DFT results

* alpha-Al2O3 (R-3c), Hf on Al's site, neutral, 1 unpaired electron: DFT-HSE06 (remark: the force constants are rough) stretching force constant between Hf and O (the nearest O) 12.2 eV/Å², stretching force constant between Hf and O (the 2nd nearest O) 11.1 eV/Å², stretching force constant between Hf and O (the 3rd nearest O) 10.2 eV/Å², stretching force constant between Hf and O (the 4th to 5th nearest O) 7.9 eV/Å², stretching force constant between Hf and O (the 6th nearest O) 7.7 eV/Å²